Calculated properties

formula  system  method  remark  result
unsupported (100) nanosheet comprising 8 cationic layers of t-HfO2 (P42/nmc)  indexed on a 3.6 × 3.6 × 5.2 Å cell, 2×1 cell, bare  PBEsol on r²SCAN+rVV10 geometries  not checked against measurements; it may have no barrier to the lower form; only metastable  specific surface energy (mean of both faces) 1.70 J/m^2; E − E(bulk monoclinic P21/c) 621.9 meV per cation; magnitude of the vacuum-level offset between the two faces 1.52 eV
unsupported (101) nanosheet comprising 6 cationic layers of t-Hf0.5Zr0.5O2 (P42/nmc)  indexed on a 3.6 × 3.6 × 5.2 Å cell, Hf and Zr in alternate planes, 1×2 cell, bare  one-shot HSE06 on r²SCAN+rVV10 orbitals and geometries  not checked against measurements; it may have no barrier to the lower form; only metastable  specific surface energy (mean of both faces) 1.14 J/m^2; E − E(bulk monoclinic P21/c) 393.3 meV per cation
freestanding ZrO2 membrane with (211) faces and 5 cation layers, derived from the antipolar orthorhombic Pbca polymorph  indexed on a 10.1 × 5.3 × 5.1 Å cell, at -3% biaxial strain, bare  r²SCAN on r²SCAN+rVV10 geometries  not checked against measurements  specific surface energy (mean of both faces, relative to the equally strained crystal) 1.05 J/m^2; ΔE vs. unstrained bulk m-phase (P21/c) 415.7 meV per cation; bulk energy change from the unstrained monoclinic (P21/c) phase to the parent crystal at the slab's strain 134.2 meV per cation; magnitude of the vacuum-level offset between the two faces 0.00 eV
CoSi2 (cobalt silicide)  (5 9 7) slab, fluorite structure, unreconstructed, terrace ending in a whole Si-Co-Si layer, vicinal to (111), second lowest-energy edge termination in PBEsol at midway chemical potentials, whose least coordinated atom is Si with 5 neighbours, stoichiometric  RPBE on rescaled PBEsol geometries  not checked against measurements  specific surface energy 1.57 J/m^2